Computed values

CoTa2 [I4/mcm] was studied in r2SCAN, from the Fermi surface, where its average unscreened plasma frequency equals 3.60 eV.

Hf2InN [P63/mmc] was studied in r2SCAN, from the Fermi surface, where its average unscreened plasma frequency equals 4.07 eV.

Within r2SCAN, from the Fermi surface, GaPt2Mg2 [Immm] is found to have an average unscreened plasma frequency of 6.74 eV.

Within r2SCAN+rVV10, from the Fermi surface, InTe [Fm-3m] is found to have an average unscreened plasma frequency of 6.77 eV.

Al3Ni4Ge [R3] was studied in r2SCAN, from the Fermi surface, where its average unscreened plasma frequency equals 4.09 eV.

InZr2C MAX phase [P6_3/mmc] was studied in r2SCAN, from the Fermi surface, where its average unscreened plasma frequency equals 3.83 eV.

Within r2SCAN+rVV10, from the Fermi surface, In3AuPd4 [P4/mmm] is found to have an average unscreened plasma frequency of 6.65 eV.

Within r2SCAN, from the Fermi surface, Pd2AsTe [P-6m2] is found to have an average unscreened plasma frequency of 5.85 eV.

AlSc2B2 [P-6m2] was studied in r2SCAN, from the Fermi surface, where its average unscreened plasma frequency equals 5.36 eV.

Sc3MgCu4 [R-3m] was studied in r2SCAN, from the Fermi surface, where its average unscreened plasma frequency equals 4.36 eV.

Within r2SCAN, from the Fermi surface, MoHfN2 [Pnma] is found to have an average unscreened plasma frequency of 3.08 eV.

Within r2SCAN, from the Fermi surface, Nb3Sr4O10 [I4/mmm] is found to have an average unscreened plasma frequency of 3.56 eV.

Within r2SCAN, from the Fermi surface, SnNi2Er2 [P4/mbm] is found to have an average unscreened plasma frequency of 4.19 eV.

Within r2SCAN, from the Fermi surface, Al4Co [Cmmm] is found to have an average unscreened plasma frequency of 4.68 eV.

Within r2SCAN, from the Fermi surface, AuBaP [P6_3/mmc] is found to have an average unscreened plasma frequency of 1.05 eV.

Bi3CaO7 [Pnma] was studied in r2SCAN, from the Fermi surface, where its average unscreened plasma frequency equals 1.51 eV.